r2SCAN+rVV10 run on Al3NiRu2(110) surface (space group P4/mmm, no. 123), 8.4 Å thick layer finished: surface formation energy = 2.5 J m-2
DFT (r2SCAN) run on GaZn3Ni3 (space group R-3m, no. 166) finished: a-axis lattice constant = 7.976 Å, unit cell dimension c = 4.933 Å, calculated density = 8.100 g cm⁻³, mean nearest-neighbour distance = 2.445 Å, mean interatomic distance between zinc and its 6 nearest neighbouring atoms = 2.452 Å
DFT (PBEsol) run on InAgSeSO8 (space group Cm, no. 8) finished: Voigt–Reuss–Hill shear modulus = 16.20 GPa, aggregate Young's modulus Y (VRH) = 42.20 GPa, frequency of the highest optical mode at Γ in the computed cell = 1201 cm⁻¹, excess enthalpy over a mechanical mixture of C2/m AgInSe2O8 and C2/m AgInS2O8 = 3.682 meV/atom, isotropic aggregate V_P = 3.567 km s⁻¹, polycrystalline shear wave velocity = 1.899 km s⁻¹
hybrid DFT (HSE06) run on Pt4TiSi3 (space group Cmm2) (remark: doubtful: the cells may differ in a second way, such as a distortion that only some of them made, so their differences needn't come from the stated change) finished: mean density of states in a window of roughly ±0.4 eV centred on E_F = 0.203 states/eV per atom
DFT (PBEsol) run on Os2LaB2 (space group Fddd, no. 70), neutral B vacancy, 30-atom supercell finished: mean density of states in a window of roughly ±0.4 eV centred on E_F = 0.484 states/eV per atom
DFT (r2SCAN) run on Mg3BN3 (space group P63/mmc), V substituting for Mg (3-fold site), 1 in 24 (remark: doubtful: the moment doesn't fit the electron count, so bands are partly filled on this k-mesh) finished: calculated largest energy gap near the Fermi level = 1.446 eV, calculated gap between the highest occupied and lowest unoccupied levels = 0.000 eV
HLE17 run on ordered Sb2S0.5Te2.5 (space group Cm, no. 8), 2D sheet, layer count 3 (remark: doubtful) finished: ionisation energy = 5.5 eV
DFT (PBEsol) run on NiNb5(100) surface (space group Cmmm, no. 65), 9.1 Å thick layer finished: mean density of states in a window of roughly ±0.2 eV centred on E_F = 1.189 states/eV per atom
DFT (PBEsol) run on ordered Ga0.75Al0.25P0.25Sb0.75(11-20) surface (space group P3m1, no. 156), 4.2 Å thick layer finished: calculated smallest valence-to-conduction band gap at the same k-point = 1.437 eV
DFT (PBEsol) run on Zn2AuY3(110) surface (space group P4/mmm, no. 123), 7.5 Å thick layer finished: surface formation energy = 1.2 J m-2
DFT (PBEsol) run on CaAg4Sb (space group F-43m) finished: mean density of states in a window of roughly ±0.4 eV centred on E_F = 0.356 states/eV per atom
DFT (PBEsol) run on Ti2Pd2GaSb (space group I-42d), (110) surface, 6.4 Å film finished: surface formation energy = 1.8 J m-2
DFT (r2SCAN) run on LuF3 (space group Pm-3m), neutral Li interstitial, 32-atom cell finished: net spin magnetization integrated over the cell = 1 Bohr magnetons, maximum atom-resolved spin moment = 0.021 Bohr magnetons
HISS run on Zr6C2N(101) surface (space group P42/mnm, no. 136), 9.5 Å thick layer (remark: doubtful: it includes the strain energy of another functional's geometry) finished: surface formation energy = 2.6 J m-2
DFT (r2SCAN) run on Ag2CuNi4Co5 (space group Cm, no. 8) finished: mean density of states in a window of roughly ±0.4 eV centred on E_F = 0.848 states/eV per atom, DOS spin polarization near E_F = -66.65 %, maximum atom-resolved spin moment = 2.050 Bohr magnetons
SOGGA run on SnPb4Se3Te2 (space group Cm, no. 8) finished: atomic volume = 29 Å3/atom
DFT (r2SCAN) run on CdHg4Se3Te2 (space group Imm2), (100) surface, 6.7 Å film finished: surface formation energy = 0.2 J m-2
r2SCAN+D3(BJ) run on AlHgCdAgS4 (space group Ama2, no. 40) finished: hole effective mass m_h* harmonically averaged over directions = 0.434 m₀
DFT (PBEsol) run on Sn4Pd2Ir, thin (10-11)-oriented layer, ~11 Å thick, indexed on the ordered crystal's axes, outermost Sn replaced by Pb finished: calculated E_gap = 0.0 eV
hybrid DFT (HSE06) run on GaInYLa(110) surface (space group P4mm, no. 99), 13.0 Å thick layer finished: calculated E_gap = 0.0 eV
rMS-RPBEl run on Rh4MoZr5(110) surface (space group P4/mmm, no. 123), 7.0 Å thick layer finished: work function = 3.9 eV
hybrid DFT (HSE06) run on ZnNi6Mn (space group P-6m2, no. 187) finished: mean density of states in a window of roughly ±0.4 eV centred on E_F = 0.330 states/eV per atom, DOS spin polarization near E_F = -35.73 %, maximum atom-resolved spin moment = 3.881 Bohr magnetons
r2SCAN+rVV10 run on CaAl2Te4 (space group Cccm), Bi substituting for Te (site 2 of 2), 1 in 16 finished: net spin magnetization integrated over the cell = 1 Bohr magnetons, maximum atom-resolved spin moment = 0.284 Bohr magnetons
DFT (r2SCAN) run on CuNaP6O16 (space group C2/m, no. 12) finished: atomic volume = 12 Å3/atom